{"formula": "methylated a-SiO₂ slab modeling SiOCH, bearing 2.8 Si-CH₃ groups and 1.4 OH groups per nm²", "case": "reaction O-[C3H9Si]* + MoCl5 → O-MoCl4* + [C3H9Si]Cl at a full inhibitor layer of (dimethylamino)trimethylsilane (bound by SiMe3(NMe2) + H* → SiC3H9* + C2H7N; 0.7 per nm²), 1.45 nm² surface unit cell, gas-phase pressure of 10 Pa", "xc": "transition-state theory on HSE06-D3(BJ)//r2SCAN+rVV10", "remark": "not checked against measurements; one patch of a glass that a learned potential made; the slab may have a lower form; with estimated vibrations", "Arrhenius activation energy of the reaction from the adsorbed state at 400 °C [eV]": 2.02, "log10 of the first-order rate constant for reaction of the adsorbed species, in s⁻¹, at 400 °C": -3.3, "log10 of the rate constant of the reverse reaction in s⁻¹ at 400 °C": -3.3, "log10 of the fraction of impinging molecules that react at 400 °C": -15.3}
{"formula": "amorphous Si3N4 with 4.3 NH2 and 4.3 NH per nm²", "case": "reaction N-H* + MoCl5 → N-MoCl4* + HCl at a full inhibitor layer of dichlorodimethylsilane (bound by SiMe2Cl2 + H* → SiC2H6Cl* + HCl; 2.6 per nm²), less one molecule per cell,, 1.16 nm² cell, gas at 10 Pa", "xc": "transition-state theory on rev-vdW-DF2//r2SCAN+rVV10", "remark": "not checked against measurements; its edge-sharing tetrahedra may be unusually reactive; one patch of a glass that a learned potential made; the slab has a lower form; with estimated vibrations", "Arrhenius activation energy of the reaction from the adsorbed state at 400 °C [eV]": 1.13, "log10 of the first-order rate constant for reaction of the adsorbed species, in s⁻¹, at 400 °C": 4.8, "log10 of the rate constant of the reverse reaction in s⁻¹ at 400 °C": 5.3, "log10 of the fraction of impinging molecules that react at 400 °C": -6.5}
{"formula": "bare Ru(0001) surface", "case": "reaction C5H7O2* + H2O → Hacac + OH* at a full inhibitor layer of acetylacetone (enol) (bound by Hacac → C5H7O2* + ½ H2; 2.5 per nm²), 1.57 nm² surface unit cell, gas-phase pressure of 10 Pa", "xc": "transition-state theory on optB88-vdW//r2SCAN+rVV10", "remark": "r2SCAN+rVV10 missed its lab check on layers' densities and losses; a higher saddle may lie on the way", "Arrhenius activation energy of the reaction from the adsorbed state at 250 °C [eV]": 0.54, "log10 of the first-order rate constant for reaction of the adsorbed species, in s⁻¹, at 250 °C": 7.7, "log10 of the rate constant of the reverse reaction in s⁻¹ at 250 °C": 8.3, "log10 of the fraction of impinging molecules that react at 250 °C": -5.7}
{"formula": "clean (100)-oriented TiN surface", "case": "reaction MoO2Cl2 → MoO2Cl* + Cl* at a full inhibitor layer of bis(dimethylamino)dimethylsilane (bound by SiMe2(NMe2)2 → SiC4H12N* + C2H6N*; 1.1 per nm²), 1.78 nm² surface unit cell, gas-phase pressure of 10 Pa", "xc": "transition-state theory on rev-vdW-DF2//r2SCAN+rVV10", "remark": "not checked against measurements; from a constrained structure, not a true saddle; with estimated vibrations", "Arrhenius activation energy of the reaction from the adsorbed state at 400 °C [eV]": 0.49, "log10 of the first-order rate constant for reaction of the adsorbed species, in s⁻¹, at 400 °C": 9.6, "log10 of the rate constant of the reverse reaction in s⁻¹ at 400 °C": 9.2, "log10 of the forward turnover frequency in s⁻¹ at 400 °C, neglecting the reverse reaction": 4.2}